Simulation summary

compound, symmetry, case, functional, remark, result
tetragonal TiGeSe4, "I41/a, no. 88", -, PBEsol+DMFT, -, maximum dynamically screened moment of a d shell in the paramagnetic state 0.000 μB; instantaneous d-shell moment (maximum over sites) 1.518 μB; QP mass enhancement 1.043
TiCoGe, -, "(10-10) film, about 10 Å thick (on the ordered crystal's own axes)", HSE06, -, E_vac − EF 4.74 eV
TaCrN, P31m, "(10-10) surface, 8.7 Å film", r2SCAN, doubtful, E_vac − EF 3.79 eV
rhombohedral Hf2ZrC2, "R-3m, no. 166", "C-site N (N_{C}), 1 in 14", HSEsol, -, N(E) within ~0.4 eV of EF 0.378 states/eV per atom
filled skutterudite SrPt4Ge12, -, "Pt-site Au (Au_{Pt}), 25% Au", BEEF-vdW, "doubtful: the average over energy may be far from the value at the Fermi level itself, and can even change the other way", N(E) within ~0.4 eV of EF 0.467 states/eV per atom
rhombohedral Mn3Ga4(0001), "R-3m, no. 166", 19.5 Å film, PBEsol, -, net spin moment 1.04 μ_B/atom
Co5CuAl6, Cmmm, "neutral Co vacancy (site 2 of 3), 36-atom cell, from the pure elements", r2SCAN, doubtful: it includes the strain energy of another functional's geometry, formation energy 1.25 eV
tetragonal Tl2HgSnTe4(100), "I-42m, no. 121", 4.2 Å film, HISS+SOC, -, CBM depth below vacuum 4.59 eV